crystal	symmetry	system	method	remark	result
CH3N(ads) → CH3(ads) + N(ads) on IrAl(110) with mixed Al/Ir termination	-	-	rev-vdW-DF2	not checked against measurements	reaction energy at infinite separation of the adsorbed species 0.64 eV
perovskite (BaTiO3)_8 containing 3 substitutional Hf at Ti positions	-	one quasi-random cell, stress-free, space group Cm, pseudocubic axes a ≤ b ≤ c	LDA	the same calculation in PBEsol on the r2SCAN+rVV10 structure missed its lab check	ε∞,aa 5.53; optical dielectric constant along the b axis 5.40; ε∞ (E ∥ c) 5.40
a free-standing (001) film of 6 cation layers cut from polar orthorhombic (Pca21) Hf0.5Zr0.5O2	-	polar axis c, Hf and Zr in alternate planes, in-plane lattice relaxed, with areas as cut, bare, faces named by its polarization as cut	r2SCAN on r2SCAN+rVV10 geometries	not checked against measurements	bulk energy difference ΔE, parent phase minus monoclinic (P21/c) phase 55.3 meV per cation
Co adatom on Si-terminated fluorite CoSi2(111)	-	ideal cut, lowest-energy termination	GGA-PBEsol	not checked against measurements; a lower form of the defect may exist; this ideal face wouldn't be stable in equilibrium	effective formation energy E_f,eff at T = 300 °C, referenced to the stoichiometric bulk 1.03 eV
interfacial O vacancy in the SiO2/Si(001) model 2	-	1.4 Å into the amorphous SiO2 from interface 1, total charge 0, reaction: Si-Si + H2O → Si-OH + H-Si	r2SCAN+rVV10	one path at one site in one model; not checked against measurements	activation energy for the reverse reaction, Ea,r 2.26 eV
dissociation of adsorbed COH into adsorbed CO and an adsorbed H atom on Si-terminated IrSi(011) (axes b < a < c)	-	-	RPBE//rev-vdW-DF2	-	energy barrier for the surface reaction from the adsorbed initial state 0.81 eV
Na–Cd pair (neutral atoms, isolated)	-	lowest electronic state found, relative to the separate atoms	scalar-relativistic ωB97M-V	not checked against measurements	interatomic potential at 1.1 Å 62.17 eV; interatomic potential at 1.2 Å 40.36 eV; interatomic potential at 1.3 Å 26.71 eV; interatomic potential at 1.4 Å 18.09 eV; interatomic potential at 1.5 Å 12.57 eV; interatomic potential at 1.6 Å 8.897 eV
unpassivated, adsorbate-free Si(001) surface, 2×1	-	reaction Si2H6(g) → Si2H5* + H* (dissociative adsorption) at neighbouring atoms of two dimers in one row (bare Ge and bare Ge), 2.36 nm² cell	transition-state theory on RPBE//r2SCAN+rVV10	r2SCAN+rVV10 missed its lab check on barriers; a state with two lone dangling bonds may have a lower, spin-polarized form	log10 of the reaction rate per free site in s⁻¹ from the gas at 1 Torr and 400 °C -4.3; log10 of the reaction rate per free site in s⁻¹ from the gas at 1 Torr and 600 °C -2.9; log10 of the reaction rate per free site in s⁻¹ from the gas at 1 Torr and 800 °C -2.0; log10 of the reaction rate per free site in s⁻¹ from the gas at 1 Torr and 1000 °C -1.4
Al2 Ca1	Fd-3m	native aluminum interstitial (Al_i), Al-Al dumbbell on Al's site, lowest such form found	r2SCAN + dilute-defect thermodynamics	not checked against measurements	apparent activation energy of defect formation at 300 °C in the perfectly stoichiometric compound 3.18 eV; effective formation energy at 300 °C with 0.2 at.% excess Al 2.74 eV; effective formation energy at 300 °C with 0.2 at.% excess Ca 3.85 eV
4H-carborundum	P63mc	complex formed by interstitial fluorine and boron substituting for carbon (F_i–B_C), in its lowest form at each charge	HSE06	a charge isn't stable at this strain; not checked against measurements	Fermi level above EV at which the stable charge state changes between +2 and +1, with +2% biaxial strain in the (001) plane 0.794 eV
amorphous Ta2O5 surface bearing 4.7 OH groups per nm²	-	reaction [C4H9O3P]H* + MoCl5 → [C4H9O3P]MoCl4* + HCl at a full inhibitor layer of butylphosphonic acid (bound by BuPO3H2 + OH* → PC4H10O3* + H2O; 4.7 per nm²), 1.27 nm² cell	rev-vdW-DF2//r2SCAN+rVV10	not checked against measurements; an unconfirmed saddle; one patch of a glass that a learned potential made; the slab has a lower form	apparent activation energy relative to the separated reactants 1.86 eV; energy barrier with respect to the adsorbed state 2.40 eV
GaAs (F-43m) with Sn on 3.12% of the Ga sites (6.9×10²⁰ cm⁻³)	-	periodic array of neutral dopants, at the undoped r2SCAN lattice, no spin-orbit coupling	HSE06 on r2SCAN geometries	not checked against measurements; the sampled k-points may miss some valleys	Fermi energy measured from the bottom of the conduction band 0.699 eV
copper dialuminide(310) slab	I4/mcm	outer planes as cut: Cu2/Al/Al/Al at depths of 0.0/0.3/0.4/1.6 Å, axes: 6.0 × 6.0 × 4.9 Å	r2SCAN+rVV10//rev-vdW-DF2	not checked against measurements; in this method the crystal is unstable against its neighbouring phases	γ_surf (at mid-range chemical potentials) 1.78 J/m²
In-Ga-Zn oxide (amorphous, 1:1:4 metal atomic ratio)	-	O atom (neighbours Zn at 1.86 Å (which has 4 O), Zn at 1.89 Å (4 O), In at 2.08 Å (5 O)), defect-free, quenched sample 4, 1 eV broadening, energy scale calibrated to ZnO's measured peak	LAK with a full core hole on r2SCAN geometries	not checked against measurements; a learned potential made the glass	O K-edge XAS peak cross-section (1st of 3 peaks) 0.83 Mb; σ_abs at O K-edge peak 2 of 3 0.85 Mb; O K-edge XANES intensity at the top of peak 3 of 3 (as a cross section) 0.35 Mb
palladium interstitial in amorphous W2N	-	relaxed from the largest voids, mean over sites	PBEsol on r2SCAN geometries	the same calculation in r2SCAN missed its lab check; a learned potential made the glass; single hops understate the barrier to diffusion	minimum migration energy for one hop 1.92 eV; saddle-point energy of the lowest-barrier hop relative to bulk Pd 2.03 eV
bare (100)-oriented copper surface	-	ordered monolayer of the carboxylic acid C19H38O2 (R-COOH → RCOO* + ½ H2, R = octadecyl), 5.26 molecules per nm², 2 per cell	rev-vdW-DF2	-	number of gauche dihedrals in the tail chains 0 per cell; average number of bonds anchoring the adsorbate to the surface 2 per molecule; average O(molecule)–Cu(surface) bond distance 1.96 angstrom
gas-phase dissociative attachment (e + Zr(CF3)Cl3 → CF3⁻ + ZrCl3)	-	-	r2SCAN-D4//ωB97X-D3(BJ)	not checked against measurements	Eth (thermochemical, 0 K) 1.15 eV
In3 Te4	R-3m	r2SCAN structure	r2SCAN + Boltzmann transport with a constant mean free path	this method missed its lab check; without dispersion, so weakly bound layers or chains may lie too far apart; so anisotropic that a polycrystal's value can lie far from the mean	ordinary Hall coefficient R0 at 295 K in a weak field parallel to a (negative for electron-like carriers) -31.2 ×10⁻¹⁰ m³/C; initial slope dρ_H/dB of the ordinary Hall resistivity at 295 K for B ∥ c (negative if electron-like) -14.6 ×10⁻¹⁰ m³/C; orientationally averaged weak-field ordinary Hall coefficient at 295 K -25.7 ×10⁻¹⁰ m³/C
amorphous Al2O3 between Mo(110) electrodes with 6.2 more O per nm²	-	Mo atom (bonded to 2 O at 2.06 to 2.15 Å and 6 Mo at 2.51 to 3.19 Å; in the electrode's outer plane) in a stack	PBEsol ΔSCF on r2SCAN geometries	atoms' shifts narrowly missed their lab check; one small model of the interface; the stack has a lower, rebuilt form	Mo 3d5/2 core-level binding energy referenced to EF and calibrated against one experimental peak 228.45 eV; EB(Mo 3d) − mean EB(Mo 3d, electrode interior) 0.32 eV; initial-state ΔBE(Mo 3d) vs. mean line in the electrode interior 0.42 eV; final-state relaxation contribution to the Mo 3d binding-energy shift with respect to the average line inside the electrode -0.10 eV
O interstitial in 2:1:1 (In:Ga:Zn) amorphous In-Ga-Zn oxide	-	at a site where it rests at charge 0 as a peroxide ion, with O bonded to In at 2.25 Å, In at 2.38 Å, In at 2.43 Å, and O bonded to In at 2.27 Å, Ga at 2.34 Å, In at 2.47 Å, Fermi level at the conduction band minimum, against ½O2	HSE06 (relaxed in HSE06)	a learned potential made the glass; not checked against measurements, and a related check on crystals missed; one site in one model; includes a lasting rearrangement of the glass	E_form, charge state -1 0.19 eV; E_form, charge state -2 -0.82 eV
aqueous conversion of [CoF6]³⁻ (octahedral, singlet) to [CoF6]³⁻ (octahedral, quintet)	-	-	ωB97M-V/SMD//B3LYP-D4 with 12 explicit outer waters and a learned potential's vibrations	not checked against measurements; unsure by about 10 kJ/mol; a species may have a lower form	standard Gibbs free energy change at 25 °C 8.0 kJ/mol
bare TiN(100)	-	full inhibitor layer of pyridine (bound by pyridine → C5H4N* + ½ H2), 1.78 nm² cell, 4.5 molecules per nm²	r2SCAN+rVV10	its electronic state is in doubt	widest opening diameter with the most weakly bound molecule removed 2.1 angstrom; van der Waals surface coverage 0.89; largest pinhole diameter 1.6 angstrom; average height of each molecule's highest atom above the surface 5.4 angstrom
a-Si3N4 surface model with 4.3 NH2 sites and 4.3 NH sites per nm²	-	etch step (*N)3SiF + HF(g) + NH3(g) → (*N)2SiF2 + *NH + NH3(g) (HF breaking the Si-N back bond, with NH3 as the proton's relay), at the Si that starts bonded to F at 1.61, N at 1.74, N at 1.74 and N at 1.75 Å, whose 1.74 Å bond breaks, 1.16 nm² cell	r2SCAN+rVV10	its edge-sharing tetrahedra may be unusually reactive; one patch of a glass that a learned potential made; one site of one small amorphous model; the surface is metastable, as it has a lower form	highest occupied energy level of the slab relative to vacuum after the reaction step and removal of any gaseous product -4.91 eV; bottom of the slab's unoccupied states relative to vacuum at the end of the step, with any evolved gas removed -0.88 eV; change in outward dipole moment per cell after the reaction step and removal of any gaseous product, relative to the surface before the step -0.14 e Å
monoclinic (P21/c) HfO2 with Sn on 12.5% of the cation sites	-	stress-free, one quasi-random Hf28Sn4O64 cell	r2SCAN+rVV10	not checked against measurements	minimum pseudocubic lattice parameter 5.093 angstrom; pseudocubic lattice parameter bpc, with apc ≤ bpc ≤ cpc 5.167 angstrom; largest pseudocubic lattice parameter 5.279 angstrom
hexagonal gallium mononitride	-	diffusion of interstitial titanium, path: the lowest for long-range travel within one plane, charge +3	HSE06	the supercell may bias an open shell's anisotropy; not checked against measurements	ΔP_min, lowest principal value of the transition-state elastic dipole tensor less the orientational average of the ground-state one (P > 0 for expansion) -4.7 eV; middle eigenvalue of ΔP = P_saddle − ⟨P_ground state⟩, with ⟨ ⟩ the average over orientations (positive for lattice expansion) 6.4 eV; max. principal value of the migration dipole tensor, transition state minus orientational average of the ground state (> 0 for expansion) 12.7 eV
monoclinic HfO2	P21/c	Rh on Hf's site, net spin 1 μB at charge -2 and 0 μB at charge -3, in a metastable form at charge -3	HISS	a lower electronic state was found; such values missed their lab check	vertical photoionisation energy for electron release from charge state -3 3.12 eV
first transition state in the aqueous cleavage of the Si-Si bond of Si(OSiH3)(SiH3)2-SiH3 (a cluster model of silicon under its native oxide) by water	-	3 further explicit waters, in pure water, associative path; at this point: Si-O forms and 2 H transfers	B3LYP-D4/C-PCM	-	Si–Si(leaving group) distance 2.349 angstrom; imag. freq. (abs. value) 172 1/cm; incipient Si–O bond length 2.023 angstrom; angle of the bond being formed to the leaving-group bond 85 °
In-Ga-Zn oxide (amorphous, 1:3:6 metal atomic ratio)	-	In atom (neighbours O at 2.03, 2.13, 2.23 and 2.26 Å; nearest metal Zn at 2.82 Å; 2.15 Å from the defect) with the most spin in its sphere at an O vacancy (charge +1; the missing O was bonded to 1 In, 1 Ga and 1 Zn; nearest metals In at 2.1 Å, Ga at 2.2 Å, Zn at 2.4 Å, Zn at 3.2 Å and Ga at 3.2 Å)	r²SCAN	a learned potential made the glass; it may ionize in a larger cell; this form is never the stable one in HSE06	Ns↑ − Ns↓ in the atom's PAW sphere 0.142 electrons; p-orbital spin population in the atom's PAW sphere 0.083 electrons; d-orbital spin population in the atom's PAW sphere 0.001 electrons
regular Si–Si bond near the Si(001)/Si4O5N2 interface	-	0.1 Å into the amorphous Si4O5N2 from interface 2, total charge 0, reaction: Si-Si + HF → Si-F + H-Si	r2SCAN + harmonic transition-state theory	one path at one site in one model; the reactants have a lower arrangement; only H's modes are counted; no tunnelling; not checked against measurements	ratio of forward rate constants for H and D, kf(H)/kf(D), at 125 °C 3.8; ratio of forward rate constants for H and D, kf(H)/kf(D), at 400 °C 2.4
dimerized Ge(100)-(2×1) slab with one Ge–OH and one Ge–H bond per dimer (all Ge–OH on the same side of the row)	-	cell's unreacted O-H bonds (2, held in place) around the step O-H* + Hf(NMe2)4 → O-Hf(NMe2)3* + HNMe2, 1.3 nm² cell	PBEsol Born charges	not checked against measurements; rough, from few k-points	pre-reaction IR intensity summed over their stretching modes, with the field perpendicular to the surface 29 km/mol
corundum (aluminum(III) oxide)	-	tungsten substituting for aluminum (W_Al), neutral, 3 unpaired electrons, 1e20 defects/cm³	PBEsol (partly with r2SCAN force constants) + T-matrix and Boltzmann transport	the same calculation in r2SCAN missed its lab check; leaves out scattering by the defect's spin or reorientation	mode-averaged phonon-defect scattering rate at 2 THz with only the interatomic force constants (IFCs) perturbed 0.56 ns⁻¹; mode-averaged phonon-defect scattering rate at 3 THz with only the interatomic force constants (IFCs) perturbed 3.0 ns⁻¹; mode-averaged phonon-defect scattering rate at 4 THz with only the interatomic force constants (IFCs) perturbed 9.7 ns⁻¹; mode-averaged phonon-defect scattering rate at 6 THz with only the interatomic force constants (IFCs) perturbed 47 ns⁻¹; mode-averaged phonon-defect scattering rate at 8 THz with only the interatomic force constants (IFCs) perturbed 58 ns⁻¹; mode-averaged phonon-defect scattering rate at 12 THz with only the interatomic force constants (IFCs) perturbed 100 ns⁻¹
Cu2O(100) with 5.6 bridging OH/nm² (model of native copper oxide)	-	reaction O-H* + HfCl4 → O-HfCl3* + HCl at a full inhibitor layer of butanethiol (bound by BuSH + OH* → C4H9S* + H2O; 5.6 per nm²), less one molecule per cell,, 1.43 nm² cell	optB88-vdW//r2SCAN+rVV10	not checked against measurements	apparent activation energy relative to the separated reactants 0.67 eV; energy barrier with respect to the adsorbed state 1.22 eV; ΔE‡ shift of the TS level by the inhibitor (inhibited − uninhibited, best site on each) 1.35 eV; energy change of reaction from isolated reactants to adsorbed products 0.53 eV; overall reaction energy, separated reactants to separated products 0.48 eV